{"formula": "a free-standing (101) film of 8 cation layers cut from polar orthorhombic (Pca21) HfO2", "case": "polar axis c, at -3% biaxial strain, bare, faces named by its polarization as cut", "xc": "r2SCAN+rVV10", "remark": "not checked against measurements; the film left that phase as it relaxed, and what it became depends on the search", "spacing between cation layers 7 and 8 (counted from the polarization's positive face) [Å]": 1.849}